{"formula": "AlN", "case": "(v_N + Y_Al) complex, minimum-energy configuration at every charge state", "xc": "DD-r2SCAN", "remark": "not checked against measurements", "relaxation volume ΔV_rel of the 0 charge state [Å3]": 9.8, "formation energy sensitivity to equibiaxial tensile strain in the (001) plane for the defect with charge 0, ∂E_form/∂ε [meV/%]": -196, "rate of change of the formation energy with uniaxial-stress tensile strain along [100], q = 0, lowest value over orientations [meV/%]": -94, "highest slope of formation energy vs. tensile strain among defect orientations, uniaxial stress along [100], charge 0 [meV/%]": -22}
{"formula": "the intermediate in the aqueous cleavage of the Si-Si bond of SiH2(SiH3)-SiH3 (a cluster model of silicon) by HF", "case": "1 further explicit water, etchant at 1 mol/L, associative path; at this point: adduct", "xc": "B3LYP-D4/C-PCM", "remark": "a structure keeps a stray imaginary mode", "d(Si–Si) for the bond to the leaving group [Å]": 2.468, "interatomic distance between Si and F in the new bond [Å]": 1.799, "entering group–reaction centre–leaving group bond angle [degrees]": 173}
{"formula": "cubic NbC", "sg": "Fm3̄m", "case": "under uniaxial tension along [110], all other stress components relaxed", "xc": "r²SCAN", "remark": "past the first instability in r2SCAN", "energy relative to the unstrained structure at 25% tensile strain [meV/atom]": 597.2, "energy relative to the unstrained structure at 27.5% tensile strain [meV/atom]": 680.8, "energy relative to the unstrained structure at 30% tensile strain [meV/atom]": 766.9, "energy relative to the unstrained structure at 32.5% tensile strain [meV/atom]": 854.9, "energy relative to the unstrained structure at 35% tensile strain [meV/atom]": 944.3, "energy relative to the unstrained structure at 37.5% tensile strain [meV/atom]": 1034.6}
{"formula": "AuAl2", "sg": "Fm-3m", "case": "Fe on Al's site, rich limits set by the pure elements or spontaneous vacancies, ignoring other compounds", "xc": "optB86b-vdW on r2SCAN geometries", "remark": "not checked against measurements", "solution energy of Fe under Au-rich conditions, relative to bulk Fe [eV]": 1.05, "solution energy of Fe under Al-rich conditions, relative to bulk Fe [eV]": 1.71}
{"formula": "β-Si3N4(0001) with 6.0 NH2 and 6.0 NH per nm²", "case": "reaction N-H* + As(NMe2)3 → N-As(NMe2)2* + HNMe2 (first ligand exchange), 1.50 nm² cell", "xc": "HSE06-D3(BJ)//r2SCAN+rVV10 with a ωB97M-V cluster correction", "remark": "r2SCAN+rVV10 missed its lab check on barriers", "E_a (from the adsorbed state) [eV]": 1.48, "TS energy relative to isolated reactants [eV]": 0.78, "reverse barrier from the adsorbed products [eV]": 0.13}
{"formula": "In-Zn-O in the amorphous phase (In:Zn at. ratio 1:3)", "case": "Zn atom (bonded to 5 O at 1.93 to 2.45 Å), defect-free, melt-quenched sample 7", "xc": "r2SCAN with semicore states", "remark": "such values missed their lab check; a learned potential made the glass", "nuclear quadrupole coupling constant C_Q of ⁶⁷Zn [MHz]": 29.7}
{"formula": "pristine InAs(110) surface", "case": "etch step (*As)2(*AsH)InBr → the surface without it + InBr(g) (InBr leaving; once the site has reacted with 1 HBr), 1.57 nm² surface cell", "xc": "r2SCAN+rVV10", "remark": "the saddle covers only part of the step", "atomic charge of the reacting In atom at the transition state from Bader analysis [e]": 0.87}
{"formula": "cubic Mo", "sg": "Im3̄m", "case": "(100) cleavage through a layer of interstitial H, Γ_H = 5.03 nm⁻² (1 per 2 primitive 2D cells), cell charge q = 0, cleaved between atomic planes spaced by 1.58 Å", "xc": "PBEsol on rescaled r2SCAN geometries", "remark": "may be of another magnetic state", "change in relaxed work of separation per H atom (bulk-to-surface segregation energy, negative if embrittling) [eV]": -1.31, "relative change in relaxed work of separation with respect to the pure crystal [%]": -15.1}
{"formula": "α-quartz SiO2", "sg": "P3221", "case": "P on Si's site next to Sn on Si's site, charge 0, spin 1/2, about C1 symmetry, nucleus: O with 2 Si at 1.61 to 1.62 Å, 3.33 Å from the atom with the most spin", "xc": "DD-PBE0 on HSE06 geometries", "isotropic ¹⁷O hyperfine constant A_iso [MHz]": -18.1, "anisotropic part b of the ¹⁷O hyperfine interaction (A∥ = a_iso + 2b) [MHz]": -1.99, "C_Q(¹⁷O) [MHz]": -5.54, "spin-up minus spin-down electron count in the atom's Voronoi cell [electrons]": 0.036}
{"formula": "Ge(100)-p(2×2) with tilted dimers and no adsorbates", "case": "reaction H2O → OH* + H* (dissociative adsorption), 1.28 nm² surface cell", "xc": "transition-state theory on HSE06-D3(BJ)//r2SCAN+rVV10", "remark": "r2SCAN+rVV10 missed its lab check on barriers", "log10 of the rate in s⁻¹ per unoccupied site for gas-phase reactant at 1 Torr crossing the barrier at 100 °C": -2.1, "log10 of the rate in s⁻¹ per unoccupied site for gas-phase reactant at 1 Torr crossing the barrier at 200 °C": -1.3, "log10 of the rate in s⁻¹ per unoccupied site for gas-phase reactant at 1 Torr crossing the barrier at 300 °C": -0.7, "log10 of the rate in s⁻¹ per unoccupied site for gas-phase reactant at 1 Torr crossing the barrier at 400 °C": -0.3, "lg(k/s⁻¹), adsorbed state → TS, at 100 °C": 1.3, "lg(k/s⁻¹), adsorbed state → TS, at 200 °C": 3.5}
{"formula": "one palladium atom incorporated on the iridium sublattice of IrAl at 0.3 Å below the Al/Ir-terminated (110) face", "xc": "rev-vdW-DF2", "remark": "this method missed its lab check on pure metals", "E_f(Pd_Ir) with respect to solid Pd and Ir [eV]": -0.37, "energy change on moving the impurity to this site from an equivalent site 4.4 Å below the surface [eV]": -0.74}
{"formula": "monoclinic ZrO2", "sg": "P21/c", "case": "W on Zr's site, charge -1, spin 3/2, about C1 symmetry, nucleus: O with 2 Zr at 2.00 to 2.15 Å and 1 W at 2.03 Å, 2.03 Å from the atom with the most spin", "xc": "r2SCAN on HSE06 geometries", "C_Q(¹⁷O) [MHz]": -1.26, "spin-up minus spin-down electron count in the atom's Voronoi cell [electrons]": 0.102}
{"formula": "N on O's site near the interface of amorphous SiO2 on amorphous InGaZnO4", "case": "6.3 Å into the amorphous InGaZnO4 from interface 2", "xc": "HSE06", "remark": "one site in one model; a metastable level; the glass itself may hold the carrier; this method missed its lab check", "+1/0 trap level above the valence band edge of amorphous InGaZnO₄ [eV]": 2.39, "0/-1 trap level above the valence band edge of amorphous InGaZnO₄ [eV]": 2.08}
{"formula": "the reaction cyclo[C(CH2CH3)CH2CH2CHCH]* → EtCpH* + H* on Ir(100)", "case": "EtCpH: 1-ethylcyclopentadiene", "xc": "harmonic transition-state theory on optB88-vdW//rev-vdW-DF2", "remark": "the same calculation in rev-vdW-DF2 missed its lab check on barriers", "log10(k_1/s⁻¹), forward step, T = 200 °C": 12.1, "log10(k_1/s⁻¹), forward step, T = 300 °C": 12.3, "log10(k_1/s⁻¹), forward step, T = 400 °C": 12.4, "log10(k_rev/s⁻¹) at 300 °C, per site at unit coverages": 4.5}
{"formula": "Si₃₀C₁₀O₅₅H₃₀ supercell representing OSG (SiCOH) with 1 terminal methyl per 3 Si", "case": "reaction Si-O + CH3OH → Si-OCH3 + H-O of one molecule with one Si-O bond, attack on the Si of an SiO4 unit at one 1.62 Å bond chosen for a low saddle point, leaving O shared by 2 Si with a bridging angle of 122°", "xc": "r2SCAN+rVV10", "remark": "not checked against measurements; the glass is a bond-switching model", "initial-state energy (molecule next to the bond) referenced to the free gas and the bare glass [eV]": -0.59}
{"formula": "rutile TiO₂", "case": "Fe_Ti, charge -1, spin 5/2, about D2h symmetry, nucleus: O with 3 Ti at 1.95 to 1.98 Å, 4.52 Å from the atom with the most spin, mean of 2 alike", "xc": "HSE06", "principal component of A(¹⁷O) with the smallest absolute value [MHz]": -0.04, "¹⁷O principal hyperfine coupling constant (middle by magnitude) [MHz]": -0.08, "largest-magnitude principal value of the ¹⁷O hyperfine tensor [MHz]": -0.58, "core-polarization contribution to the ¹⁷O isotropic hyperfine coupling constant [MHz]": 0.02}
{"formula": "diffusion of the pair of substitutional Cl and a vacancy on Si sites along the coincidence interface of tetragonal MoSi2(110) with Ta-terminated WC-type TaN(0001)", "case": "4:9 coincidence cell, rotation angle 0.1°, TaN strained by 2.8% and 2.5%", "xc": "r²SCAN", "remark": "this method missed its lab check; an idealized interface; may depend on the cell's width", "energy barrier to migration along [1̄11] [eV]": 3.00, "migration barrier in the plane, perpendicular to [1̄11] [eV]": 3.00, "lowest activation energy for migration along the boundary minus that in the bulk [eV]": 1.48, "migration barrier in the easiest direction minus the bulk's, plus the segregation energy [eV]": -0.74}
{"formula": "cleavage of the Ta–O bond by H₂O₂ (O–O bond retained) in water for the TaO(OH)₂-OTaO(OH)₂ cluster model of Ta₂O₅", "case": "with 3 extra explicit water molecules and 1 M etchant, route where the new group first attaches to the metal", "xc": "PBE0-D3(BJ)/SMD//B3LYP-D4", "remark": "this method missed its lab check; the metal has fewer neighbors than in many solids, so may react far more easily than its film; the metal may hold too few waters; ωB97M-V's barriers on metals are below measured ones; forms with a further bridge, which can be much lower, were left out", "effective activation Gibbs energy at 25 °C (maximum rise above the lowest preceding minimum, reactants and off-path minima included) [kJ/mol]": 69.3, "common logarithm of the transition-state theory (TST) rate per bond per second in 1 molar etchant at 25 °C": 0.6}
{"formula": "zinc-blende GaP", "sg": "F-43m", "case": "N on P's site next to interstitial H, charge 0, C3v symmetry, local vibrational mode: the 3rd highest of 4, 2-fold degenerate", "xc": "RPBE at r2SCAN's lattice", "ω_harm (64-site cell, 1 k-point) [1/cm]": 471}
{"formula": "initially bare tetragonal SrTiO3(001), TiO2-ended, after replacing 0.8 O per nm² by 2 Cl each", "case": "reaction O(surface) + 2 HCl(g) → 2 Cl(surface) + H2O(g), 1.21 nm² cell", "xc": "HSE06//r2SCAN+rVV10", "remark": "not checked against measurements", "cumulative average reaction energy up to this coverage, starting from zero [eV]": -1.94}
{"formula": "conversion of adsorbed N₂H₄ to adsorbed NH₂NH plus adsorbed hydrogen on Ru(0001) covered beforehand by 2.9 TMM per nm²", "case": "1.02 nm² cell, tmm: trimethylenemethane", "xc": "rev-vdW-DF2", "TS N···H distance (bond cleavage) [Å]": 1.48, "magnitude of the TS imaginary frequency with the slab atoms held fixed [1/cm]": 1164, "transition-state net Bader charge of the adsorbate [e]": -0.21, "zero-point energy correction to the forward activation energy [eV]": -0.28}
{"formula": "α-AlF₃(011̄2) with one extra AlF₃ formula unit", "case": "ligand transfer F* + TiCl4 → Cl* + TiFCl3, which hands Cl to the added Al atom (originally bonded to 5 F; already with 2 Cl in place of as many F), 1.92 nm² surface cell", "xc": "transition-state theory on r2SCAN+rVV10", "remark": "this method missed its lab check on barriers; a higher saddle may lie on the way; a lower path may exist; other bonds change too; the barrier may be largely the molecule's release from another site; the products lie above the transition state", "log10 of the rate coefficient in s⁻¹ for crossing the activation barrier from the adsorbed state, 150 °C": 2.9, "log10 of the rate coefficient in s⁻¹ for crossing the activation barrier from the adsorbed state, 250 °C": 4.9, "log10 of the rate coefficient in s⁻¹ for crossing the activation barrier from the adsorbed state, 350 °C": 6.2}
{"formula": "gas-phase ion-pair formation e⁻ + HfF(NMe2)3 → HfF(NMe2)2⁻ + NMe2⁺ (rearranged) + e⁻", "xc": "ωB97M-V//ωB97X-D3(BJ)", "remark": "not checked against measurements", "0 K thermochemical threshold energy [eV]": 9.51}
{"formula": "rhombohedral GeTe", "sg": "R3m", "case": "polar rhombohedral structure, shear along [101̄1] on (011̄1̄), other stresses fully relaxed", "xc": "GGA-PBEsol", "true shear stress at a shear strain of 0.7% [GPa]": 0.24, "true shear stress at a shear strain of 1.4% [GPa]": 0.35}
{"formula": "AlSb", "case": "Li_Al", "xc": "HSE06", "r_min(Li–Sb), charge state q = -2 [Å]": 2.59, "off-centre displacement of the Li atom at charge -2 [Å]": 0.09}
{"formula": "cubic ordered AlSb₀.₇₅As₀.₂₅", "sg": "P4̄3m", "case": "Ptᵢ, ordered alloy", "xc": "r2SCAN+rVV10", "remark": "the spin is unsure; a lower state may be missing", "unpaired electron count at charge +1": 1, "unpaired electron count at charge 0": 0.0, "Pt local moment for q = +1 (PAW sphere) [μB]": 0.14}
{"formula": "vacancy-compensated Tm-doped Pca2₁ Hf₀.₅Zr₀.₅O₂, Tm on 6.25% of cation sites and vacancies on 1.56% of O sites", "case": "fully relaxed, single Hf₁₅Zr₁₅Tm₂O₆₃ SQS", "xc": "LDA", "remark": "not checked against measurements", "unit-cell parameter a [Å]": 5.204, "unit-cell dimension along the b axis [Å]": 5.010, "c [Å]": 5.039}
{"formula": "non-crystalline InGaZnO₄", "case": "reaction Ga-O + CH3OH → Ga-OCH3 + H-O of one molecule with one Ga-O bond, d(Ga–O) = 1.86 Å, chosen as typical, attacked GaO_5 site, leaving O coordinated by 2 Ga, 1 In and 1 Zn (91°, 100°, 158° to the bond)", "xc": "r2SCAN on r2SCAN+rVV10 geometries", "remark": "not checked against measurements; a learned potential made the glass; other bonds change too; the search is unsure in glasses with a metal; includes a lasting rearrangement of the glass", "initial-state energy (molecule next to the bond) referenced to the free gas and the bare glass [eV]": 2.50}
{"formula": "In on Al's site near the interface of Al2O3 on As-terminated In0.5Ga0.5As(001)", "case": "in amorphous Al₂O₃, 5.1 Å from interface 1, where the upper (001) face of In₀.₅Ga₀.₅As, terminated by As, meets Al₂O₃, with 5 bonds to O", "xc": "r²SCAN", "remark": "one site in one model; one charge is only metastable; the glass itself may hold the carrier; includes a wider rearrangement of the stack; not converged with the cell's size; the same calculation in HSE06 missed its lab check", "Fermi level position above the In₀.₅Ga₀.₅As VBM where the stable charge state changes between 0 and -1 [eV]": 0.92, "Fermi level position above the In₀.₅Ga₀.₅As VBM where the stable charge state changes between 0 and -2 [eV]": 0.56}
{"formula": "α-Al₂O₃", "sg": "R3̄c", "case": "(Hᵢ + Y_Al) complex, charge 0, spin 1/2, about C1 symmetry, nucleus: O with 4 Al at 1.86 to 1.98 Å and 1 H at 2.01 Å, 2.01 Å from the atom with the most spin", "xc": "PBEsol on HSE06 geometries", "remark": "this charge is never the stable one", "isotropic ¹⁷O hyperfine constant A_iso [MHz]": -40.1, "anisotropic part b of the ¹⁷O hyperfine interaction (A∥ = a_iso + 2b) [MHz]": -10.4, "C_Q(¹⁷O) [MHz]": 2.11, "spin-up minus spin-down electron count in the atom's Voronoi cell [electrons]": 0.060}
{"formula": "reactant-side complex (gas-phase insertion, NiCl₂ + SiCl₂ → Ni(SiCl₃)Cl)", "case": "triplet electronic state", "xc": "PBE0-D3(BJ)//ωB97X-D3(BJ)", "remark": "not checked against measurements", "relative enthalpy ΔH at 298 K (isolated reactants taken as zero) [kJ/mol]": -125.6}
{"formula": "amorphous In-Ga oxide (In:Ga = 2:1)", "case": "O atom (bonded to 2 In and 1 Ga; 3.89 Å from the defect) at an O vacancy holding one H (charge +1; as H on metal; the missing O was bonded to 1 In and 2 Ga; nearest metals Ga at 1.9 Å, Ga at 2.5 Å, In at 2.6 Å, In at 2.9 Å and Ga at 3.6 Å)", "xc": "r²SCAN", "remark": "such values missed their lab check; a learned potential made the glass", "¹⁷O QCC (C_Q) [MHz]": 5.53, "quadrupole asymmetry parameter η": 0.07}